Mn17Si2C4 (P21/m)
functional: DFT (r2SCAN)
mean Mn Bader volume: 11.1 Å^3
mean Si Bader volume: 15.4 Å^3
mean C Bader volume: 9.7 Å^3

Ba7Ir6O19 (C2/m)
functional: DFT (r2SCAN)
mean Ba Bader volume: 22.5 Å^3
mean Ir Bader volume: 11.7 Å^3
mean O Bader volume: 12.5 Å^3

CsHgZnF6 (Imma)
functional: DFT (r2SCAN)
mean Cs Bader volume: 39.1 Å^3
mean Hg Bader volume: 16.6 Å^3
mean Zn Bader volume: 7.8 Å^3
mean F Bader volume: 15.4 Å^3

Sc4Zr5 (I4/mmm)
functional: DFT (r2SCAN)
mean Sc Bader volume: 15.1 Å^3
mean Zr Bader volume: 30.4 Å^3

LiAg2US4 (P2/m)
functional: DFT (r2SCAN)
mean Li Bader volume: 3.8 Å^3
mean Ag Bader volume: 18.4 Å^3
mean U Bader volume: 18.3 Å^3
mean S Bader volume: 25.0 Å^3

ordered BaTe0.75S0.25 (Pmmm)
functional: r2SCAN+rVV10
mean Ba Bader volume: 29.4 Å^3
mean Te Bader volume: 54.6 Å^3
mean S Bader volume: 43.1 Å^3

ZnRu2(NH3)6Br7 (P21/m)
functional: r2SCAN+rVV10
mean Zn Bader volume: 13.6 Å^3
mean Ru Bader volume: 14.0 Å^3
mean N Bader volume: 14.2 Å^3
mean H Bader volume: 3.7 Å^3
mean Br Bader volume: 36.8 Å^3

La2Rh3AuSn4 (P-4m2)
functional: DFT (r2SCAN)
mean La Bader volume: 23.1 Å^3
mean Rh Bader volume: 22.9 Å^3
mean Au Bader volume: 24.4 Å^3
mean Sn Bader volume: 21.3 Å^3

C7H13NO8 (P21)
functional: r2SCAN+rVV10
mean C Bader volume: 6.2 Å^3
mean H Bader volume: 3.9 Å^3
mean O Bader volume: 16.5 Å^3
mean N Bader volume: 12.2 Å^3

CeAgSi2 (Cmcm)
functional: DFT (r2SCAN)
mean Ce Bader volume: 21.1 Å^3
mean Ag Bader volume: 18.9 Å^3
mean Si Bader volume: 19.5 Å^3

Nb2IrAu (P4/mmm)
functional: DFT (r2SCAN)
mean Nb Bader volume: 13.7 Å^3
mean Ir Bader volume: 18.7 Å^3
mean Au Bader volume: 20.4 Å^3

K3Ba2NpSe6 (C2/m)
functional: r2SCAN+rVV10
mean K Bader volume: 22.7 Å^3
mean Ba Bader volume: 28.2 Å^3
mean Np Bader volume: 19.9 Å^3
mean Se Bader volume: 42.4 Å^3

CsPaH2F8 (P-3)
functional: DFT (r2SCAN)
mean Cs Bader volume: 35.6 Å^3
mean Pa Bader volume: 15.7 Å^3
mean H Bader volume: 1.1 Å^3
mean F Bader volume: 17.0 Å^3

K2NpSnSe4 (P2/m)
functional: r2SCAN+rVV10
mean K Bader volume: 21.7 Å^3
mean Np Bader volume: 20.9 Å^3
mean Sn Bader volume: 23.8 Å^3
mean Se Bader volume: 37.4 Å^3

Sc4Rh2Au (R-3m)
functional: DFT (r2SCAN)
mean Sc Bader volume: 11.8 Å^3
mean Rh Bader volume: 31.1 Å^3
mean Au Bader volume: 25.5 Å^3

BiAuS2 (P2/c)
functional: r2SCAN+rVV10
mean Bi Bader volume: 22.6 Å^3
mean Au Bader volume: 30.1 Å^3
mean S Bader volume: 26.9 Å^3

CrNi9Ga2 (P4/mmm)
functional: DFT (r2SCAN)
mean Cr Bader volume: 9.5 Å^3
mean Ni Bader volume: 11.1 Å^3
mean Ga Bader volume: 10.9 Å^3

Cs5BiH2 (Cmcm)
functional: r2SCAN+rVV10
mean Cs Bader volume: 45.0 Å^3
mean Bi Bader volume: 79.4 Å^3
mean H Bader volume: 19.4 Å^3

La2MnRh3Ge4 (P-4m2)
functional: DFT (r2SCAN)
mean La Bader volume: 21.3 Å^3
mean Mn Bader volume: 13.2 Å^3
mean Rh Bader volume: 19.3 Å^3
mean Ge Bader volume: 18.6 Å^3

La7Y5Nb4O28 (Pm)
functional: DFT (r2SCAN)
mean La Bader volume: 18.2 Å^3
mean Y Bader volume: 12.5 Å^3
mean Nb Bader volume: 9.0 Å^3
mean O Bader volume: 14.4 Å^3

Ti6WRh5 (Cmmm)
functional: DFT (r2SCAN)
mean Ti Bader volume: 9.5 Å^3
mean W Bader volume: 20.9 Å^3
mean Rh Bader volume: 20.0 Å^3

ordered SrAg2Sn1.5Ge0.5 (P-4m2)
functional: DFT (r2SCAN)
mean Sr Bader volume: 20.7 Å^3
mean Ag Bader volume: 24.2 Å^3
mean Sn Bader volume: 28.1 Å^3
mean Ge Bader volume: 24.6 Å^3

In2Sb2O5Cl2 (P-1)
functional: r2SCAN+rVV10
mean In Bader volume: 12.5 Å^3
mean Sb Bader volume: 22.5 Å^3
mean O Bader volume: 14.7 Å^3
mean Cl Bader volume: 29.8 Å^3

Ni4Zn3In (R-3m)
functional: DFT (r2SCAN)
mean Ni Bader volume: 12.5 Å^3
mean Zn Bader volume: 11.6 Å^3
mean In Bader volume: 15.1 Å^3